DFT results

compound	system	functional	remark	result
a-InGaZnO4	Ga atom (bonded to 4 O; 3.60 Å from the defect) at an O vacancy (charge +2; the missing O was bonded to 1 Ga and 2 Zn; nearest metals Zn at 2.3 Å, Zn at 3.0 Å, Ga at 3.4 Å, Zn at 3.5 Å and Ga at 3.6 Å)	LAK on r2SCAN geometries	such values missed their lab check; a learned potential made the glass; includes a lasting rearrangement of the glass	⁷¹Ga C_Q 13.2 MHz
a-Ga2O3	Ga atom (bonded to 4 O; 2.52 Å from the defect) at interstitial H (charge -1; as a hydroxyl; nearest metals Ga at 2.5 Å, Ga at 2.5 Å, Ga at 2.6 Å, Ga at 2.7 Å and Ga at 2.7 Å)	r2SCAN	such values missed their lab check; a learned potential made the glass; metals trap two of the electrons, and in HSE06 such forms are almost never as stable as charge +1; includes a lasting rearrangement of the glass; the sign means little, as η is near 1	⁷¹Ga C_Q 20.1 MHz; asymmetry parameter of the nuclear quadrupole interaction 0.94
a-InGaZnO (In:Ga:Zn = 1:3:2)	Ga atom (bonded to 5 O; 3.11 Å from the defect) at an O vacancy holding one H (charge +1; as H on metal; the missing O was bonded to 3 Ga; nearest metals Ga at 1.7 Å, Ga at 1.9 Å, Ga at 2.0 Å, Zn at 3.5 Å and Zn at 3.5 Å)	r2SCAN	such values missed their lab check; a learned potential made the glass	⁷¹Ga C_Q 31.4 MHz; asymmetry parameter of the nuclear quadrupole interaction 0.25
a-InGaZnO (In:Ga:Zn = 4:2:3)	Ga atom (bonded to 5 O; 3.98 Å from the defect) at an O vacancy holding two H (charge +2; as one H on metal and a hydroxyl; the missing O was bonded to 3 In; nearest metals In at 2.0 Å, In at 2.2 Å, In at 2.2 Å, Ga at 3.0 Å and Zn at 3.1 Å)	r2SCAN	such values missed their lab check; a learned potential made the glass	⁷¹Ga C_Q 15.3 MHz; asymmetry parameter of the nuclear quadrupole interaction 0.65
a-InGaZnO (In:Ga:Zn = 1:4:1)	Ga atom (neighbours O at 1.81, 1.81 and 1.90 Å; H at 1.59 Å; nearest metal Zn at 3.11 Å; 1.59 Å from the defect) at an O vacancy holding one H (charge +1; as H on metal; the missing O was bonded to 3 Ga; nearest metals Ga at 1.8 Å, Ga at 2.0 Å, Ga at 2.1 Å, Ga at 2.8 Å and Ga at 3.4 Å)	LAK on r2SCAN geometries	such values missed their lab check; a learned potential made the glass	⁷¹Ga C_Q 19.6 MHz; asymmetry parameter of the nuclear quadrupole interaction 0.32
amorphous Ga-Zn oxide (Ga:Zn = 5:1)	Ga atom (bonded to 5 O; 3.50 Å from the defect) at an O vacancy (charge +2; the missing O was bonded to 3 Ga; nearest metals Ga at 2.3 Å, Ga at 2.3 Å, Ga at 2.6 Å, Ga at 2.8 Å and Ga at 3.5 Å)	LAK on r2SCAN geometries	such values missed their lab check; a learned potential made the glass	⁷¹Ga C_Q -12.4 MHz
a-InGaZnO (In:Ga:Zn = 2:2:1)	Ga atom (bonded to 5 O at 1.88 to 2.10 Å), quenched, defect-free, sample ID 2	r2SCAN with semicore states	such values missed their lab check; a learned potential made the glass	⁷¹Ga C_Q 14.3 MHz
amorphous gallium-zinc oxide (1:1 Ga:Zn)	Ga atom (bonded to 4 O; 2.50 Å from the defect) at interstitial H (charge +1; as a hydroxyl; nearest metals Ga at 2.4 Å, Ga at 2.5 Å, Ga at 2.5 Å, Zn at 2.6 Å and Zn at 2.7 Å)	LAK on r2SCAN geometries	such values missed their lab check; a learned potential made the glass; the sign means little, as η is near 1	⁷¹Ga C_Q 12.3 MHz
amorphous indium-gallium oxide (1:5 In:Ga)	Ga atom (bonded to 4 O; 3.81 Å from the defect) at an O vacancy holding two H (charge 0; as two H on metals; the missing O was bonded to 3 Ga; nearest metals Ga at 2.0 Å, Ga at 2.0 Å, Ga at 2.5 Å, Ga at 3.2 Å and Ga at 3.6 Å)	LAK on r2SCAN geometries	such values missed their lab check; a learned potential made the glass	⁷¹Ga C_Q 20.4 MHz
a-InGaZnO (In:Ga:Zn = 1:1:2)	Ga atom (bonded to 4 O; 3.65 Å from the defect) at interstitial H (charge +1; as a hydroxyl; nearest metals Zn at 2.5 Å, Zn at 2.6 Å, Zn at 2.6 Å, Zn at 2.9 Å and Zn at 3.0 Å)	LAK on r2SCAN geometries	such values missed their lab check; a learned potential made the glass; includes a lasting rearrangement of the glass; the sign means little, as η is near 1	⁷¹Ga C_Q -12.7 MHz